Computed values

Within DFT (r2SCAN), Y3CrPt12 (P4/mmm) (remark: metallic, and in good metals electrons carry most of the heat) is found to have a K/μ of 2.61, a speed of longitudinal sound waves of 4.22 km/s, a transverse elastic wave velocity vt of 2.13 km/s, an average sound velocity of 2.38 km/s, a θ_Debye of 278 K and a glass limit of κ_lat of 0.72 W/m·K.

Lu2TiO5 (Pnma) was studied in DFT (r2SCAN), where its Ti-site Vzz equals -4.89 ×10²¹ V/m², its asymmetry parameter of the electric field gradient at Ti equals 0.13, its Ti quadrupolar coupling constant CQ (absolute value) equals 29.2 MHz and its maximum titanium nuclear quadrupole resonance (NQR) frequency equals 6.24 MHz.

Within DFT (r2SCAN), FeIrGa (P-62m) is found to have a μ_Fe of 3.22 Bohr magnetons and a μ_Ga of -0.04 Bohr magnetons.

In3ZrS6 (P2_1/m) was studied in DFT (r2SCAN), where its In 5s orbital occupancy per atom equals 1.0, its indium 5s band centre (filled states only, Fermi level at zero) equals -5.97 eV, its In 5p orbital occupancy per atom equals 1.5, its Zr 4d orbital occupancy per atom equals 2.6, its S 3p orbital occupancy per atom equals 4.6 and its sulfur 3p band centre (filled states only, Fermi level at zero) equals -2.43 eV.

LuIrSn (P-62m) was studied in DFT (r2SCAN), where its bulk resistivity times mean free path along the axis where the product is largest equals 26.4 ×10⁻¹⁶ Ω m².

Within r2SCAN+rVV10, FrRb2As (Cmcm) is found to have an intraband plasma frequency of 0.61 eV, an rms Fermi velocity ⟨v_F²⟩^(1/2) of 2.37 ×10⁵ m/s, a product of resistivity and mean free path of 472 ×10⁻¹⁶ Ω m², a ħω_p,min of 0.59 eV, a maximum Drude plasma frequency of 0.64 eV and a resistivity–mean free path product along the best axis of 419 ×10⁻¹⁶ Ω m².

Ca2Pt2Ag (Immm) was studied in DFT (r2SCAN), where its bulk elastic modulus equals 86 GPa.

Cu2SnTe3 (Cc) was studied in hybrid DFT (HSE06), where its calculated bandgap equals 0.27 eV.

CaCuSb2 (P4/nmm) was studied in DFT (r2SCAN), where its bare conduction-electron plasma energy Ep equals 4.92 eV, its minimum unscreened plasma energy over polarizations equals 2.56 eV, its lowest plasmon energy equals 2.50 eV, its optical transparency window width ΔE above the plasmon equals 0.00 eV, its quasi-static Q_LSPR (−ε1/ε2) at 633 nm equals 0.75 and its total solar absorptance of an opaque surface equals 38 %.

Within r2SCAN+rVV10 shifted to the HSE06 gap, CsCdBrCl2 (P4/mmm) is found to have an ordinary index no at 589 nm (E ⊥ c) of 1.87 and a c-axis refractive index at 589 nm of 1.92.

Within r2SCAN+rVV10, ordered Rb1.5Na0.5CeSe3 (C2/m) is found to have a calculated bandgap of 1.25 eV.

Li2EuScF8 (I-4) was studied in DFT (r2SCAN), where its μ_Eu equals 5.89 Bohr magnetons.

Within hybrid DFT (HSE06), Ba2AuP2 (C2/m) is found to have a calculated minimum direct band gap of 0.20 eV, a calculated Eg (with SOC) of 0.32 eV and a calculated min. direct gap (incl. SOC) of 0.37 eV.

Within DFT (r2SCAN), Ba2Au6InAl (C2/m) is found to have a reflectivity at 450 nm of 56 %, a reflectivity at 550 nm of 59 %, a reflectivity at 633 nm of 62 % and a reflectivity at 650 nm of 62 %.

C10H20MnO12 (P-1) was studied in r2SCAN+U+rVV10 shifted to the HSE06 gap, where its direct absorption edge (α = 1 μm⁻¹) equals 4.25 eV, its calculated E_onset − Eg equals 0.00 eV, its direct absorption edge (α = 10 μm⁻¹) equals 4.62 eV, its α at 589 nm (direct transitions only) equals 0.00 per μm and its ideal solar cell efficiency η (thickness L = 0.5 μm, direct absorption) equals 0.0 %.

Y5Pd4Zn (P4/mmm) was studied in DFT (r2SCAN), where its reflectivity at 450 nm equals 33 %, its reflectivity at 550 nm equals 48 %, its reflectivity at 633 nm equals 57 % and its reflectivity at 650 nm equals 58 %.

Within DFT (r2SCAN), Ag2MgSiSe3S (Cm) is found to have a density-of-states mass of conduction electrons of 0.20 m₀, a 300 K effective density of conduction-band states NC of 2.2e+18 cm^-3, a CB1–CB2 separation of 1.40 eV, a valence-band hole effective mass of 1.1 m₀, a valence-band density-of-states effective mass of 1.7 m₀ and an effective density of states in the valence band at 300 K of 5.8e+19 cm^-3.

Within DFT (r2SCAN), LaPd2Ag (R-3m) is found to have an average net Bader charge per La atom of 1.61 e, an average net Bader charge per Pd atom of -0.68 e and an average net Bader charge per Ag atom of -0.25 e.

Nb2VB6 (P6/mmm) was studied in DFT (r2SCAN), where its atomic volume equals 8.9 Å³ per atom.

Within r2SCAN+U, KCo2O4 (Pmmn) is found to have an E_f of -1.34 eV atom⁻¹.

Pd2SnBi (Pmmn) was studied in DFT (r2SCAN), where its reflectivity at 450 nm equals 60 %, its reflectivity at 550 nm equals 68 %, its reflectivity at 633 nm equals 73 % and its reflectivity at 650 nm equals 74 %.

KCdPuCl6 (P-31c) was studied in r2SCAN+U, where its E_f equals -2.04 eV atom⁻¹.

KNa2HgF6 (R3) was studied in DFT (r2SCAN), where its shortest Hg–F distance equals 2.19 angstrom, its shortest Na–F distance equals 2.23 angstrom and its shortest K–F distance equals 2.55 angstrom.

Within DFT (r2SCAN), Ti2TaSb (P4/mmm) is found to have an elastic stiffness constant C11 of 219 GPa, an elastic stiffness constant C12 of 114 GPa, an elastic stiffness constant C13 of 85.8 GPa, an elastic stiffness constant C33 of 292 GPa, an elastic stiffness constant C44 of 85.3 GPa and an elastic stiffness constant C66 of 87.6 GPa.

Pb2MnV2O8(OH) (P21/m) was studied in r2SCAN+U, where its elastic stiffness constant C11 equals 108 GPa, its elastic stiffness constant C12 equals 58.5 GPa, its elastic stiffness constant C13 equals 31.0 GPa, its elastic stiffness constant C22 equals 96.6 GPa, its elastic stiffness constant C23 equals 56.3 GPa and its elastic stiffness constant C33 equals 155 GPa.

Within r2SCAN+rVV10, Rb2PtH2 (I4/mmm) is found to have an E_f of -0.35 eV atom⁻¹.

NaCl-type GdAs was studied in r2SCAN+rVV10, where its reflectivity at 450 nm equals 33 %, its reflectivity at 550 nm equals 36 %, its reflectivity at 633 nm equals 37 % and its reflectivity at 650 nm equals 38 %.

TiFeAl (Cmcm) was studied in DFT (r2SCAN), where its Ti 3d orbital occupancy per atom equals 3.0, its titanium 3d band centre (filled states only, Fermi level at zero) equals -1.70 eV, its Fe 3d orbital occupancy per atom equals 6.8, its iron 3d band centre (filled states only, Fermi level at zero) equals -2.26 eV, its Al 3p orbital occupancy per atom equals 2.6 and its aluminum 3p band centre (filled states only, Fermi level at zero) equals -3.06 eV.

Sc2CoSn6 (Cmmm) was studied in DFT (r2SCAN), where its shear modulus equals 43.6 GPa, its tensile modulus equals 109 GPa, its Poisson ratio (ν) equals 0.26, its calculated density equals 7.13 g/cm³, its bulk modulus equals 73.8 GPa and its universal elastic anisotropy (AU) equals 0.26.

Within r2SCAN+rVV10, Ra3V2S8 (R-3m) is found to have an E_f of -1.69 eV atom⁻¹.

Within DFT (r2SCAN), GdRhPt (Imma) is found to have a μ_Gd of 7.14 Bohr magnetons, a μ_Rh of -0.11 Bohr magnetons and a μ_Pt of -0.04 Bohr magnetons.

Within r2SCAN+rVV10, C2O2Cl4 (P2_1/c) is found to have an effective mass of holes at an angle of 17° to [10−1] of 2.9 m₀, an effective mass of holes at an angle of 12° to [101] of 14 m₀ and a b-axis hole effective mass of 17 m₀.